Simulation summary

Within HSE, interstitial Al in cubic Dy2O3 (remark: a lower state may be missing; the host's gap may be too narrow; this method missed its lab check; 4f levels left out) is found to have a transition level above valence band (0/-1) of 5.18 eV and a transition level below conduction band (0/-1) of 0.29 eV.
the gas-phase dissociation HfCl4(PMe3) → HfCl4 + PMe3 was studied in r²SCAN-D4//ωB97X-D3(BJ) (remark: not checked against measurements), where its bond dissociation energy at 0 K equals 1.04 eV.
The band of the antisymmetric N-H stretch of weakly hydrogen-bonded NH2 bonded to Si (2 modes per cell) at the reacting site before the step N-H* + SiMe2(NMe2)2 → N-SiMe2(NMe2)* + HNMe2 on β-Si3N4(0001) with 6.0 NH2 and 6.0 NH per nm² (1.5 nm² cell) was studied in r²SCAN+rVV10 (remark: such values missed their lab check in r2SCAN+rVV10; rough for a hydrogen-bonded group), where its anharmonic wavenumber (Morse estimate) equals 3441 cm-1.
Within r²SCAN+rVV10, the reaction Ru(tmm)(CO)3 → Ru(tmm)(CO)2* + CO (Ru(tmm)(CO)3 = tricarbonyl(trimethylenemethane)ruthenium) at a full inhibitor layer of acetylacetone (enol) (bound by Hacac + OH* → C5H7O2* + H2O; 2.8 per nm²), less one molecule per cell, on w-CoO(0001) with a bridging OH density of 5.7 × 10¹⁴ cm⁻² (Co native oxide model) (1.40 nm² cell) (remark: not checked against measurements; from a constrained structure, not a true saddle) is found to have a transition-state energy (relative to the separated reactants) of 1.06 eV, an activation barrier (from the adsorbed state) of 1.76 eV and a shift of the transition-state energy by the inhibitor (inhibited less uninhibited surface, each at its best site) of 0.37 eV.
Within optB88-vdW//rev-vdW-DF2, the elementary step AlClI* → AlCl* + I* at the Al/Rh-terminated (110) surface of RhAl (remark: this method puts whole depositions too far uphill; a pose with a barely broken bond is lower) is found to have a reaction energy (each species adsorbed separately) of -0.58 eV.
Within ωB97M-V//ωB97X-D3(BJ), the reaction FeI(CO)2⁺(g) → FeI(CO)⁺(g) + CO(g) (remark: not checked against measurements) is found to have a dissociation energy at 0 K of 1.03 eV.
A C atom (in C5H13O2Si; bonded to 2 H and 2 C) of the adsorbed product of the step O-H* + Si(nPr)(OMe)3 → O-Si(nPr)(OMe)2* + MeOH on α-cristobalite SiO2 (101) with silanol number α_OH = 4.9 nm⁻² (single silanols) (coverage 0.61 per nm²) was studied in HSE06 ΔSCF on r²SCAN+rVV10 geometries (remark: not checked against measurements; the product may have lower forms), where its core-level C 1s binding-energy shift (relative to C bonded to 2 H and 2 C in gaseous Si(nPr)(OMe)3) equals -0.02 eV.
Within HSE, interstitial Al in rutile TiO2 (with the pure elements as reservoirs) (remark: a lower state may be missing; not checked against measurements) is found to have a formation energy with Fermi level in mid gap of -6.13 eV, a most stable charge with Fermi level in mid gap of 3 e, a formation energy with Fermi level at valence band top (charge +3) of -11.25 eV and a formation energy with Fermi level at valence band top (charge +2) of -8.11 eV.
Within ωB97X-D3(BJ), the gas-phase protolysis RhCp(CO)2 + HI → RhI(CO)2 + CpH is found to have a Rh-I distance (new bond in the first product) of 2.53 Å, a Rh-I Mayer bond order (new bond in the first product) of 0.92, a Hirshfeld charge on the Rh in the first product of 0.21 e, a H-C distance (new bond in the second product) of 1.11 Å and a H-C Mayer bond order (new bond in the second product) of 0.92.
Within r²SCAN, interstitial Ir in monoclinic HfO2 (P21/c) (in its lowest form at each charge) (remark: not checked against measurements) is found to have a lowest principal value of the elastic dipole (positive if it expands the crystal) (charge -1, Fermi level at the valence band top) of 7.8 eV, a middle principal value of the elastic dipole (positive if it expands the crystal) (charge -1, Fermi level at the valence band top) of 16.9 eV and a highest principal value of the elastic dipole (positive if it expands the crystal) (charge -1, Fermi level at the valence band top) of 22.4 eV.
Within LAK on r²SCAN geometries, a Ga atom (bonded to 4 O; 3.88 Å from the defect) at an O vacancy holding two H (charge +2; as one H on metal and a hydroxyl; the missing O was bonded to 3 In and 1 Zn; nearest metals In at 2.0 Å, In at 2.3 Å, In at 2.4 Å, Zn at 2.4 Å and Zn at 3.0 Å) in amorphous InGaZnO4 (remark: such values missed their lab check; a learned potential made the glass) is found to have a quadrupole coupling C_Q of ⁷¹Ga of -9.4 MHz.
the Σ41 (443)[1-10] symmetric tilt grain boundary in fcc Ir was studied in GGA-PBEsol (remark: not checked against measurements; a lower structure may exist; the cut leaves faces that lie above the crystal's plain ones), where its work of separation equals 5.11 J/m².
Within rev-vdW-DF2//r²SCAN+rVV10, the reaction H2O(g) → O(surface) + H2(g) on Si0.5Ge0.5(100)-(2×1), with one H on each dimer atom, after adsorbing 1.6 O per nm² (1.23 nm² cell) (remark: r2SCAN+rVV10 missed its lab check on metals; a rebuilt layer, which a real surface needn't reach; one random arrangement of the alloy) is found to have a mean reaction energy (from zero up to this coverage) of -1.07 eV.
the aqueous cleavage of the Si-N bond of Si(OH)2-NH in the ring Si(OH)2NH(SiH2NH) (a cluster model of silicon nitride) by HF with H3O⁺ (3 further explicit waters, etchant at 1 mol/L, its parts already together, associative path) was studied in ωB97M-V/SMD//B3LYP-D4 (remark: this method missed its lab check; ωB97M-V's Si-N barriers are far below those from measured etch rates), where its gas-phase electronic part of the Gibbs energy barrier at 25 °C equals -27.9 kJ/mol, its continuum solvation part of the Gibbs energy barrier at 25 °C equals 36.7 kJ/mol, its zero-point part of the Gibbs energy barrier at 25 °C equals -1.7 kJ/mol, its thermal enthalpy part of the Gibbs energy barrier at 25 °C equals -1.7 kJ/mol and its entropic (-TΔS) part of the Gibbs energy barrier at 25 °C equals 3.7 kJ/mol.
a free pair of neutral aluminum and titanium atoms (lowest electronic state found, relative to the separate atoms) was studied in scalar-relativistic MP2 (remark: not checked against measurements), where its interaction energy (2 Å apart) equals 0.851 eV and its interaction energy (2.2 Å apart) equals -0.144 eV.
Si-Ge bond oxidation in an aqueous medium with H2O2 as the oxidizing agent (SiGe represented by a SiH2(GeH3)-GeH3 cluster) (3 further explicit waters, etchant at 1 mol/L, multistep oxidation) was studied in ωB97M-V/SMD//B3LYP-D4 (remark: this method missed its lab check; the change with temperature is unreliable; ωB97M-V's barriers for Ge and SiGe are far above those from measured etch rates), where its Gibbs energy barrier at 80 °C (largest rise from the reactants or any minimum reached first) equals 139.2 kJ/mol and its log10 of the Eyring rate per bond in s⁻¹ (80 °C, 1 mol/L of etchant) equals -7.7.